Computed values

TlGeF2Br (space group P21/m) / GW (G0W0 from r²SCAN) / theoretical band gap: 4.35 eV
SrCaAu2Ga2(11-20) (space group P-3m1), 6.8 Å thick / HISS / theoretical band gap: 0.00 eV
MnNi5 (space group Cmmm) / vdW-DF-cx / theoretical band gap: 0.00 eV
TiRh2(010) (space group Cmmm), 11.8 Å thick / rev-vdW-DF2 / theoretical band gap: 0.00 eV
Sc4NS (space group C2/m) / HSE06 / theoretical band gap: 0.00 eV
Sr2MgBi2 (space group Cmc21), (110) surface, 18.8 Å film / optPBE-vdW / theoretical band gap: 0.39 eV
ZrTa2WC4(100) (space group I-4m2), 8.9 Å thick / HSE06 / theoretical band gap: 0.00 eV
LaY2RhPd2Sn3(010) (space group Amm2), 12.9 Å thick / GAM / theoretical band gap: 0.00 eV
Ti4MoBi(100) (space group C2/m), 14.3 Å thick / HSE06 / theoretical band gap: 0.00 eV
Pd2Cu2Sn(100) (space group C2/m), 12.6 Å thick / r2SCAN / theoretical band gap: 0.00 eV
FeIr8 (space group I4/mmm), (110) surface, 11.4 Å film / HSE06 / theoretical band gap: 0.00 eV
CaNi2O5(100) (space group Pmmn), 7.2 Å thick / HSE06 / theoretical band gap: 2.14 eV
TiNi8(100) (space group I4/mmm), 7.4 Å thick / HSE06 / theoretical band gap: 0.00 eV
IrCo2Ni2Al5 (space group P4mm), (110) surface, 4.1 Å film / optB86b-vdW+SOC / theoretical band gap: 0.00 eV
CaRuO3 (space group R-3c), (11-20) surface, 11.0 Å film / HSE06 (remark: doubtful) / theoretical band gap: 0.76 eV [experiment: bulk CaRuO3 (Pnma): band gap 0 eV (a metal, no gap)]
Ca2Bi3 (space group C2/m), (110) surface, 12.0 Å film / r2SCAN / theoretical band gap: 0.00 eV